Within r²SCAN+rVV10, initially bare Cu2O(111), after adsorbing 4.8 HCl per nm² (1.24 nm² cell) (remark: a rebuilt layer, which a real surface needn't reach) is found to have a shift of the vacuum level from the unmodified surface (against the potential deep in the slab) of 0.85 eV. Within rev-vdW-DF2//r²SCAN+rVV10, anatase TiO2(001) with 7.0 HCl per nm² adsorbed on the clean surface (1.28 nm^2 surface supercell) (remark: a rebuilt layer, which a real surface needn't reach; the starting surface has a lower form) is found to have a shift of the vacuum level from the unmodified surface (against the potential deep in the slab) of 0.77 eV. initially bare 4H-SiC(11-20) slab + 1.9 Cl nm⁻² (1.07 nm^2 surface supercell) was studied in RPBE//r²SCAN+rVV10 (remark: r2SCAN+rVV10 missed its lab check on level shifts), where its shift of the vacuum level from the unmodified surface (against the potential deep in the slab) equals 0.31 eV. Within r²SCAN+rVV10, Ge(111) whose top Ge atoms each carry one Cl, after 14.4 O per nm² have adsorbed (1.25 nm^2 surface supercell) (remark: a rebuilt layer, which a real surface needn't reach; this method missed its lab check on level shifts) is found to have a shift of the vacuum level from the unmodified surface (against the potential deep in the slab) of -0.14 eV. α-Al2O3(1-102) (initially bare) after replacement of 0.8 O/nm² with 2 F per O (1.22 nm^2 surface supercell) was studied in r²SCAN+rVV10, where its shift of the vacuum level from the unmodified surface (against the potential deep in the slab) equals 0.55 eV. hydroxyl-terminated monoclinic-phase ZrO2(001) carrying 7.5 bridging OH groups per nm², after 3.7 OH groups per nm² were each replaced by one Cl (1.07 nm^2 surface supercell) was studied in r²SCAN+rVV10, where its shift of the vacuum level from the unmodified surface (against the potential deep in the slab) equals 0.84 eV. Si(111)-H surface with 3.5 nm⁻² of additional adsorbed H on top of one H per top Si atom (1.15 nm^2 surface supercell) was studied in rev-vdW-DF2//r²SCAN+rVV10 (remark: a rebuilt layer, which a real surface needn't reach; r2SCAN+rVV10 missed its lab check on level shifts), where its shift of the vacuum level from the unmodified surface (against the potential deep in the slab) equals 0.00 eV. the reconstructed clean β-Si3N4(0001) surface after adsorption of 18.7 H/nm² (1.50 nm^2 surface supercell) was studied in RPBE//r²SCAN+rVV10 (remark: a rebuilt layer, which a real surface needn't reach), where its shift of the vacuum level from the unmodified surface (against the potential deep in the slab) equals -1.18 eV. Within HSE06//r²SCAN+rVV10, an initially uncovered monoclinic-phase WO3 (001) facet following adsorption of 1.8 HF per square nanometre (1.08 nm^2 surface supercell) is found to have a shift of the vacuum level from the unmodified surface (against the potential deep in the slab) of 0.12 eV. HBr-covered GaN(10-10) (1.0 HBr/nm², initially bare) (0.99 nm^2 surface supercell) was studied in r²SCAN+rVV10, where its shift of the vacuum level from the unmodified surface (against the potential deep in the slab) equals 0.44 eV. HF/SiO2(0001) (α-quartz, 4.9 molecules nm⁻² adsorbed on the clean siloxane-bridged surface) (1.44 nm^2 surface supercell) was studied in rev-vdW-DF2//r²SCAN+rVV10 (remark: a rebuilt layer, which a real surface needn't reach), where its shift of the vacuum level from the unmodified surface (against the potential deep in the slab) equals -0.03 eV. Within HSE06//r²SCAN+rVV10, a rearranged form of fluorinated hexagonal La2O3(0001), with F, after replacing 3.3 O per nm² by 2 F each (1.20 nm^2 surface supercell) (remark: a rebuilt layer, which a real surface needn't reach; the slab may be too thin) is found to have a shift of the vacuum level from the unmodified surface (against the potential deep in the slab) of 0.41 eV.